Calculated properties

We ran r²SCAN with spin–orbit coupling on K5NaBr6 (C2/m) and found that its spin-orbit-induced spin splitting in the valence band is 0.00 meV, its linear-in-k valence-band spin-splitting parameter is 0.00 eV Å, its conduction-electron spin splitting is 0.00 meV and its SOC-induced spin-splitting parameter α (conduction band) is 0.00 eV Å. When F6K2Sr (#2) is calculated with r²SCAN with spin–orbit coupling, the spin-orbit-induced spin splitting in the valence band is 0.00 meV, the linear-in-k valence-band spin-splitting parameter is 0.00 eV Å, the conduction-electron spin splitting is 0.00 meV and the SOC-induced spin-splitting parameter α (conduction band) is 0.00 eV Å. We ran r²SCAN with spin–orbit coupling on Cu9In11Se20 (#82) and found that its spin-orbit-induced spin splitting in the valence band is 2 meV and its conduction-electron spin splitting is 8 meV. When MgRb2S4Sn (#82) is calculated with r²SCAN with spin–orbit coupling, the spin-orbit-induced spin splitting in the valence band is 0.00 meV and the conduction-electron spin splitting is 0.00 meV. When dicalcium stannate (#56) is calculated with r²SCAN with spin–orbit coupling, the spin-orbit-induced spin splitting in the valence band is 0.00 meV, the linear-in-k valence-band spin-splitting parameter is 0.00 eV Å, the conduction-electron spin splitting is 0.00 meV and the SOC-induced spin-splitting parameter α (conduction band) is 0.00 eV Å. We ran r²SCAN with spin–orbit coupling on Br6CeCsTl (#163) and found that its spin-orbit-induced spin splitting in the valence band is 0.00 meV, its linear-in-k valence-band spin-splitting parameter is 0.00 eV Å, its conduction-electron spin splitting is 0.00 meV and its SOC-induced spin-splitting parameter α (conduction band) is 0.00 eV Å. We ran r²SCAN with spin–orbit coupling on Ag3CN3O6S (#2) and found that its spin-orbit-induced spin splitting in the valence band is 0.00 meV, its linear-in-k valence-band spin-splitting parameter is 0.00 eV Å, its conduction-electron spin splitting is 0.00 meV and its SOC-induced spin-splitting parameter α (conduction band) is 0.00 eV Å. We ran r²SCAN with spin–orbit coupling on BaAl2Cl8 (P2/c) and found that its spin-orbit-induced spin splitting in the valence band is 0.00 meV, its linear-in-k valence-band spin-splitting parameter is 0.00 eV Å, its conduction-electron spin splitting is 0.00 meV and its SOC-induced spin-splitting parameter α (conduction band) is 0.00 eV Å. When Cs5Ga3Se7 (C2/m) is calculated with r²SCAN with spin–orbit coupling, the spin-orbit-induced spin splitting in the valence band is 0.00 meV, the linear-in-k valence-band spin-splitting parameter is 0.00 eV Å, the conduction-electron spin splitting is 0.00 meV and the SOC-induced spin-splitting parameter α (conduction band) is 0.00 eV Å. When Cl3La2O4Ta (#59) is calculated with r²SCAN with spin–orbit coupling, the spin-orbit-induced spin splitting in the valence band is 0.00 meV, the linear-in-k valence-band spin-splitting parameter is 0.00 eV Å, the conduction-electron spin splitting is 0.00 meV and the SOC-induced spin-splitting parameter α (conduction band) is 0.00 eV Å. We ran r²SCAN with spin–orbit coupling on C10H20I8S4 (#2) and found that its spin-orbit-induced spin splitting in the valence band is 0.00 meV, its linear-in-k valence-band spin-splitting parameter is 0.00 eV Å, its conduction-electron spin splitting is 0.00 meV and its SOC-induced spin-splitting parameter α (conduction band) is 0.00 eV Å. We ran r²SCAN with spin–orbit coupling on AcBeGeH (#156) and found that its spin-orbit-induced spin splitting in the valence band is 2 meV, its linear-in-k valence-band spin-splitting parameter is 0.12 eV Å and its conduction-electron spin splitting is 120 meV. We ran r²SCAN with spin–orbit coupling on AsBaO5Sc (#15) and found that its spin-orbit-induced spin splitting in the valence band is 0.00 meV, its linear-in-k valence-band spin-splitting parameter is 0.00 eV Å, its conduction-electron spin splitting is 0.00 meV and its SOC-induced spin-splitting parameter α (conduction band) is 0.00 eV Å. We ran r²SCAN with spin–orbit coupling on indium sesquitelluride (#169) and found that its spin-orbit-induced spin splitting in the valence band is 0.00 meV, its linear-in-k valence-band spin-splitting parameter is 0.11 eV Å and its conduction-electron spin splitting is 0.00 meV. We ran r²SCAN with spin–orbit coupling on Ca2OP2Sr2 (#139) and found that its spin-orbit-induced spin splitting in the valence band is 0.00 meV, its linear-in-k valence-band spin-splitting parameter is 0.00 eV Å, its conduction-electron spin splitting is 0.00 meV and its SOC-induced spin-splitting parameter α (conduction band) is 0.00 eV Å. When C19H16N2O2S (#2) is calculated with r²SCAN with spin–orbit coupling, the spin-orbit-induced spin splitting in the valence band is 0.00 meV, the linear-in-k valence-band spin-splitting parameter is 0.00 eV Å, the conduction-electron spin splitting is 0.00 meV and the SOC-induced spin-splitting parameter α (conduction band) is 0.00 eV Å.